compound, space group, functional, result
Y4CoAu3, P4/mmm, DFT (r2SCAN), occupation n_4d per Y atom 2.2; occupied Y 4d band center relative to the Fermi level -2.33 eV; occupation n_3d per Co atom 7.8; occupied Co 3d band center relative to the Fermi level -1.92 eV; occupation n_5d per Au atom 9.6; occupied Au 5d band center relative to the Fermi level -5.08 eV
SiP, "C2/m, No. 12", r2SCAN+rVV10, occupation n_3p per Si atom 2.5; occupation n_3p per P atom 3.6; P 3p-band center vs. VBM (occupied states) -3.55 eV
TaFeNiPt, "Pmmm, No. 47", DFT (r2SCAN), occupation n_5d per Pt atom 8.9; occupied Pt 5d band center relative to the Fermi level -4.65 eV
NaCaFe2Si4O12, "P1, No. 1", r2SCAN+U, occupation n_3d per Fe atom 5.9; Fe 3d-band center vs. VBM (occupied states) -5.42 eV; occupation n_3p per Si atom 0.9; Si 3p-band center vs. VBM (occupied states) -6.78 eV; occupation n_2p per O atom 5.2; O 2p-band center vs. VBM (occupied states) -4.98 eV
PbTiF5, "C2/c, No. 15", r2SCAN+U, occupation n_2p per F atom 5.6; F 2p-band center vs. VBM (occupied states) -5.52 eV
SrAg3Bi2, "C2/m, No. 12", r2SCAN+rVV10, occupation n_4d per Ag atom 9.9; occupied Ag 4d band center relative to the Fermi level -4.98 eV; occupation n_6s per Bi atom 1.9; occupied Bi 6s band center relative to the Fermi level -11.23 eV; occupation n_6p per Bi atom 4.1; occupied Bi 6p band center relative to the Fermi level -2.77 eV
Y2AuSi2, "P4/mbm, No. 127", DFT (r2SCAN), occupation n_4d per Y atom 2.2; occupied Y 4d band center relative to the Fermi level -2.32 eV; occupation n_5d per Au atom 9.5; occupied Au 5d band center relative to the Fermi level -4.98 eV; occupation n_3p per Si atom 3.0; occupied Si 3p band center relative to the Fermi level -3.04 eV
LaMoN3, "C2/c, No. 15", DFT (r2SCAN), occupation n_5d per La atom 1.3; La 5d-band center vs. VBM (occupied states) -2.16 eV; occupation n_4f per La atom 0.2; La 4f-band center vs. VBM (occupied states) -1.12 eV; occupation n_4d per Mo atom 3.9; Mo 4d-band center vs. VBM (occupied states) -3.33 eV
V2MoMn, "Fm-3m, No. 225", DFT (r2SCAN), occupation n_3d per V atom 3.9; occupied V 3d band center relative to the Fermi level -1.72 eV; occupation n_4d per Mo atom 5.6; occupied Mo 4d band center relative to the Fermi level -2.13 eV; occupation n_3d per Mn atom 5.7; occupied Mn 3d band center relative to the Fermi level -2.27 eV
Sr2MgZn7, P-4m2, DFT (r2SCAN), occupation n_3d per Zn atom 10; occupied Zn 3d band center relative to the Fermi level -7.37 eV
Ti5MoZn4, "P4/mmm, No. 123", DFT (r2SCAN), occupation n_3d per Ti atom 3.1; occupied Ti 3d band center relative to the Fermi level -1.49 eV; occupation n_4d per Mo atom 5.6; occupied Mo 4d band center relative to the Fermi level -1.79 eV; occupation n_3d per Zn atom 9.9; occupied Zn 3d band center relative to the Fermi level -7.30 eV
Li(NH3)At, "P21, No. 4", r2SCAN+rVV10, occupation n_2p per N atom 4.4; N 2p-band center vs. VBM (occupied states) -4.91 eV; occupation n_1s per H atom 0.5; H 1s-band center vs. VBM (occupied states) -6.47 eV; occupation n_6p per At atom 5.7; At 6p-band center vs. VBM (occupied states) -0.71 eV
TiCoGa5, "P4/mmm, No. 123", DFT (r2SCAN), occupation n_3d per Ti atom 3.0; occupied Ti 3d band center relative to the Fermi level -2.27 eV; occupation n_3d per Co atom 8.1; occupied Co 3d band center relative to the Fermi level -2.05 eV; occupation n_4s per Ga atom 1.0; occupied Ga 4s band center relative to the Fermi level -7.24 eV
BaCoZnP, "P4/nmm, No. 129", r2SCAN+rVV10, occupation n_5p per Ba atom 6.0; occupied Ba 5p band center relative to the Fermi level -14.04 eV; occupation n_3d per Co atom 8.0; occupied Co 3d band center relative to the Fermi level -2.28 eV; occupation n_3d per Zn atom 10; occupied Zn 3d band center relative to the Fermi level -7.29 eV
Pt4Zn5Ga2, "P2/m, No. 10", DFT (r2SCAN), occupation n_5d per Pt atom 9.2; occupied Pt 5d band center relative to the Fermi level -3.90 eV; occupation n_3d per Zn atom 10; occupied Zn 3d band center relative to the Fermi level -7.64 eV; occupation n_4s per Ga atom 1.2; occupied Ga 4s band center relative to the Fermi level -7.10 eV
KHg2PdF8, "P-1, No. 2", DFT (r2SCAN), occupation n_3p per K atom 6.0; K 3p-band center vs. VBM (occupied states) -10.62 eV; occupation n_5d per Hg atom 9.8; Hg 5d-band center vs. VBM (occupied states) -4.76 eV; occupation n_4d per Pd atom 7.9; Pd 4d-band center vs. VBM (occupied states) -2.50 eV